First-principles data

Crystal  Space group  System  Method  Result
PrYTe2  R-3m  -  r²SCAN+rVV10  shear modulus G 26 GPa; Young's modulus E 68 GPa
BaMg<sub>4</sub>SnBi<sub>2</sub>  R-3m, No. 166  temperature: 300  r²SCAN  κ<sub>ph</sub> ∥ c (300 K, BTE, r2SCAN) 3.80 W m⁻¹ K⁻¹
K<sub>3</sub>BaHf<sub>2</sub>W<sub>2</sub>O<sub>12</sub>(210)  P-4m2, No. 115  -  r²SCAN+rVV10  γ<sub>surf</sub> 1.5 J/m^2
Sc<sub>2</sub>O  C2/c, No. 15  -  PBEsol  ρ 3.88 g/cm3; formation energy with respect to competing phases 27 meV per atom; DOS at the Fermi level 0.58 per eV per atom
HfI<sub>2</sub>  P6<sub>3</sub>/mmc, No. 194  -  HSE06+D3  magnetic moment per atom 0.0 Bohr magnetons per atom
CsNi<sub>2</sub>CoO<sub>6</sub>  P-31m, No. 162  -  r²SCAN+U+rVV10  magnetic moment per atom 0.0 Bohr magnetons per atom
TlSiSe<sub>3</sub>  R-3, No. 148  -  r²SCAN+rVV10  calculated energy gap 0.2 eV
Zr2Mo3Tc4Pb  P4/mmm  -  PBEsol  ΔE<sub>f</sub> -0.1 eV atom⁻¹